Crystal & Space group & Case & Functional & Remark & Result \\
\hline
Cd$_2$CuO$_4$Zn & P3m1, No. 156 & - & MACE-MPA-0 (machine-learned potential) & - & formation energy from the elements -1.03 eV/atom \\
MoS$_4$Zr & P-6m2, No. 187 & - & SCAN & doubtful & DOS within ~0.2 eV of E$_F$ 0.112 states/eV per atom \\
BaI$_2$PSc & P-6m2, No. 187 & external pressure of 6 GPa & DFT (r2SCAN) & - & computed minimum direct energy gap 0.947 eV \\
As$_2$Ge$_3$P$_4$Si$_3$ & - & atomically thin sheet, under an in-plane biaxial strain of +4% & PET-OMat-S+D3(BJ) (machine-learned potential) & - & total energy per atom referenced to zero strain 27.48 meV per atom; mean normal membrane stress (tension positive) 3.246 N/m \\
ordered Sn$_{0.5}$Ge$_{0.25}$Si$_{0.25}$ & Pmm2, No. 25 & +1% biaxial strain parallel to (001) & GFN1-xTB (tight binding) & without LO-TO splitting & top zone-centre optical mode 342 1/cm \\
NbTi$_5$ & Pmmm, No. 47 & -2.4% biaxial strain parallel to (010) & DFT (PBE) & - & DOS within ~0.2 eV of E$_F$ 1.696 states/eV per atom; average in-plane stress (σ$_{xx}$ + σ$_{yy}$)/2 (tensile > 0) -0.270 GPa \\
MgO$_2$Pb & - & atomically thin sheet & DFT (PBEsol) & - & computed energy band gap 2.05 eV \\
Ga$_2$O$_4$Sn & Ama2, No. 40 & +2.25% shear deformation between [001] and [100] & PW91 & - & computed minimum direct energy gap 3.106 eV \\